With r²SCAN, we obtain for an O vacancy with added H and F near the interface of amorphous Al2O3 on bixbyite In2O3(001) (0.0 Å into the bixbyite In2O3 from interface 1) (remark: one site in one model; one charge is only metastable; the same calculation in HSE06 missed its lab check) a position of the +2/0 defect level above the bixbyite In2O3 valence band maximum of 2.41 eV.